Simulation summary

## KBa₂AgBr₆ in R3
DFT-PBEsol results
m_e*: 0.39 m_0